amorphous SiO2 with 4.1 OH/nm², loss peak (mostly the O-H stretch of OH bonded to Si; the lower in wavenumber of 2 such) in the infrared difference spectrum (after less before, reacting groups only, field normal to the surface, 20 cm-1 line width) of the step O-H* + Si(nPr)(OMe)3 → O-Si(OMe)3* + C3H8, 1.5 nm² surface cell
functional: r²SCAN+rVV10
remark: not checked against measurements; one small patch, and a learned potential made the glass; the product may have lower forms
lost infrared intensity, normalised to one cell and quoted for a single line of matching height: 5.0 km/mol